First-principles data

Within HSE06 with spin–orbit coupling, rhombohedral Bi3In3S8 (R-3m, #166) is found to have an intrinsic Seebeck coefficient at 300 K of -4 uV/K, an intrinsic Seebeck coefficient at 600 K of -7 uV/K and an intrinsic Seebeck coefficient at 900 K of -9 uV/K.
Within r2SCAN with spin–orbit coupling, electron transport in tetragonal Ag4ZrSe4 (I-42m, #121) is found to have a Seebeck coefficient at 300 K and a carrier concentration of 1e+18 cm⁻³ of -360 uV/K, a Seebeck coefficient at 300 K and a carrier concentration of 1e+19 cm⁻³ of -174 uV/K and a Seebeck coefficient at 300 K and a carrier concentration of 1e+20 cm⁻³ of -51 uV/K.
Within DFT-r2SCAN, monoclinic zinc selenite (P21/c, #14) (evaluated at temperature T = 600 K) is found to have an intragranular κ_lat along the a axis (grain size 100 nm) of 1.4 W/m-K, an intragranular κ_lat along the b axis (grain size 100 nm) of 1.2 W/m-K and a κL along c in a single 100 nm grain of 1.3 W/m-K.
tetragonal BaPd2As2 (I4/mmm, #139) was studied in DFT-r2SCAN (remark: without LO-TO splitting), where its top zone-centre optical mode equals 193 cm-1.
Within r2SCAN with spin–orbit coupling, electrons in NaZnZr2F11 (C2/m) (remark: The electrons are so heavy that they may hop rather than move in bands, which the calculation assumes) is found to have a Seebeck coefficient at 300 K and a carrier concentration of 1e+18 cm⁻³ of -785 uV/K, a Seebeck coefficient at 300 K and a carrier concentration of 1e+19 cm⁻³ of -586 uV/K, a Seebeck coefficient at 300 K and a carrier concentration of 1e+20 cm⁻³ of -387 uV/K and a Seebeck coefficient at 300 K and a carrier concentration of 1e+21 cm⁻³ of -183 uV/K.
Zr10Ga6N (P-31m) was studied in DFT-r2SCAN, where its ħω_max equals 52 meV.
Within r2SCAN with spin–orbit coupling, holes in hexagonal diamond Si (P63/mmc) (remark: The undoped crystal's own electrons and holes change the coefficient by 10 μV/K or more up to 10¹⁸ per cm³ at 600 K and up to 10¹⁹ at 900 K, and the second set's often at heavier doping and lower temperature too. Those values, of which some even have their sign reversed, hang on the gap, and on giving electrons and holes the same relaxation time. r2SCAN usually makes a gap too narrow. HSE06 gives these bands a gap of 0.95 eV) is found to have a maximum PF/τ at 900 K with a Seebeck coefficient of at least 100 μV/K in magnitude of 29 ×10¹⁰ W/(m K² s).
tetragonal ZnInAlTe4 (I-4, #82) (evaluated at temperature T = 600 K) was studied in r2SCAN+rVV10, where its phonon thermal conductivity along the a axis equals 2.1 W/m-K, its lattice thermal conductivity along the b axis equals 2.1 W/m-K and its c-axis lattice thermal conductivity equals 2.4 W/m-K.
Within DFT-r2SCAN, CaFe2O4-type strontium indate (evaluated at temperature T = 300 K) is found to have a cubic-to-harmonic force ratio in percent at classical thermal displacements of 16, a four-phonon share of heat-carrying phonon scattering in per cent of 4 and a 100 × κC/(κP + κC) of 6.
Within DFT-r2SCAN, orthorhombic Ba5HfN4F2 (Amm2, #38) is found to have a powder SHG coefficient of 31.3 pm/V, a maximum SHG coefficient d for parallel pump and harmonic polarizations of 52.8 pm/V and a nonlinear optical Miller delta δM of 0.368 pm/V.
Within r2SCAN+rVV10 and r2SCAN, orthorhombic BaSrZnAs2 (Cmc21, #36) is found to have an effective e33 along the optimum direction of 1.12 C m⁻², an effective d33 along the optimum direction of 37.8 pC/N, a largest shear piezoelectric strain coefficient of 51.2 pC/N, a magnitude of dh of 9.6 pC/N, a longitudinal piezoelectric g constant maximised over direction of 172 mV m/N and a max. coupling kt² of 12.7 %.
monoclinic BaCr(PO4)2 (C2/m, #12) was studied in r2SCAN+U, where its centroid of the Ba-projected phonon DOS equals 89 cm-1, its centroid of the Cr-projected phonon DOS equals 343 cm-1, its centroid of the P-projected phonon DOS equals 617 cm-1 and its centroid of the O-projected phonon DOS equals 502 cm-1.
monoclinic InGeF7 (P21, #4) (evaluated at temperature T = 300 K) was studied in DFT-r2SCAN, where its intragranular κ_lat along the a axis (grain size 100 nm) equals 1.7 W/m-K, its intragranular κ_lat along the b axis (grain size 100 nm) equals 2.5 W/m-K and its κL along c in a single 100 nm grain equals 1.4 W/m-K.
Within PBEsol with spin–orbit coupling, monoclinic hafnium tritelluride (P21/m, #11) is found to have an energy below which phonons contribute half of the electrical resistivity at 77 K of 10 meV.
tetragonal BaZnPF (P4/nmm, #129) was studied in r2SCAN with spin–orbit coupling (remark: The undoped crystal's own electrons and holes change the coefficient by 10 μV/K or more up to 10¹⁸ per cm³ at 600 K and up to 10¹⁹ at 900 K, and the second set's often at heavier doping and lower temperature too. Those values hang on the gap, and on giving electrons and holes the same relaxation time. r2SCAN usually makes a gap too narrow. HSE06 gives these bands a gap of 1.19 eV), where its intrinsic Seebeck coefficient along the a axis at 600 K equals -256 uV/K, its intrinsic Seebeck coefficient along the a axis at 900 K equals -163 uV/K, its intrinsic Seebeck coefficient along the c axis at 600 K equals -626 uV/K and its intrinsic Seebeck coefficient along the c axis at 900 K equals -411 uV/K.
P-type carriers in orthorhombic Ba2MgP2 (Cmc21, #36) was studied in r2SCAN with spin–orbit coupling, where its peak relaxation-time-normalized power factor at 300 K equals 5.6 ×10¹⁰ W/(m K² s), its peak relaxation-time-normalized power factor at 600 K equals 16 ×10¹⁰ W/(m K² s) and its peak relaxation-time-normalized power factor at 900 K equals 24 ×10¹⁰ W/(m K² s).
monoclinic SrLaMgTaO6 (Pc, #7) was studied in DFT-r2SCAN (remark: signs depend on the cell's orientation), where its nonlinear optical coefficient d32 equals 2.60 pm/V, its nonlinear optical coefficient d31 equals -2.17 pm/V, its nonlinear optical coefficient d11 equals 1.53 pm/V, its nonlinear optical coefficient d13 equals -1.05 pm/V, its nonlinear optical coefficient d12 equals -0.81 pm/V and its nonlinear optical coefficient d33 equals 0.20 pm/V.
tetragonal CuInSiTe4 (I-4, #82) was studied in HSE06 with spin–orbit coupling, where its intrinsic Seebeck coefficient at 900 K equals -115 uV/K.
Within DFT-r2SCAN, hexagonal strontium metaantimonate (P63/mcm, #193) is found to have a cv at 298 K of 0.389 J/g·K.
monoclinic Al2Ge2O7 (C2/c, #15) was studied in DFT-r2SCAN, where its orientation-averaged linear expansion coefficient α(300 K) equals 2.6 ×10⁻⁶ K⁻¹, its mean CLTE, 300 K to 1000 K equals 4.1 ×10⁻⁶ K⁻¹, its fully quasi-harmonic thermal expansion coefficient at 300 K equals 2.6 ×10⁻⁶ K⁻¹, its thermodynamic Gruneisen parameter (300 K) equals 0.37, its rate of pressure rise with temperature at constant volume at 300 K equals 0.88 MPa/K and its ZPE-induced relative change in equilibrium volume equals 0.71 % of volume.
Within r2SCAN with spin–orbit coupling, p-type carriers in tetragonal holmium oxychloride (P4/nmm, #129) is found to have a Seebeck coefficient at 300 K and a carrier concentration of 1e+18 cm⁻³ of 602 uV/K, a Seebeck coefficient at 300 K and a carrier concentration of 1e+19 cm⁻³ of 408 uV/K, a Seebeck coefficient at 300 K and a carrier concentration of 1e+20 cm⁻³ of 238 uV/K and a Seebeck coefficient at 300 K and a carrier concentration of 1e+21 cm⁻³ of 128 uV/K.
Within r2SCAN+rVV10, tetragonal ZnInAlSe4 (I-4, #82) is found to have a single-axis rms displacement u_rms (Zn, 298 K) of 0.117 angstrom, a single-axis rms displacement u_rms (In, 298 K) of 0.109 angstrom, a single-axis rms displacement u_rms (Al, 298 K) of 0.107 angstrom and a single-axis rms displacement u_rms (Se, 298 K) of 0.106 angstrom.
Ta2N (P-31m) (at 300 K) was studied in DFT-r2SCAN (remark: metallic, and in good metals electrons carry most of the heat; the lattice part leaves out scattering by electrons, so may be too high), where its electron thermal conductivity ke at 300 K (WF law) equals 25 W/m-K, its phonon thermal conductivity along the a axis equals 41 W/m-K, its lattice thermal conductivity along the b axis equals 41 W/m-K and its c-axis lattice thermal conductivity equals 29 W/m-K. Experimentally, Ta2N (hexagonal) has a thermal conductivity of 10.05 W/(m K). Experimentally, Ta2N (hexagonal, P63/mmc) has a thermal conductivity of 10.04 W/(m K).
Within r2SCAN with spin–orbit coupling, p-type carriers in orthorhombic Bi2GeO5 (Cmc21, #36) is found to have a Seebeck coefficient at 600 K and a carrier concentration of 1e+18 cm⁻³ of 735 uV/K, a Seebeck coefficient at 600 K and a carrier concentration of 1e+19 cm⁻³ of 537 uV/K, a Seebeck coefficient at 600 K and a carrier concentration of 1e+20 cm⁻³ of 342 uV/K and a Seebeck coefficient at 600 K and a carrier concentration of 1e+21 cm⁻³ of 167 uV/K.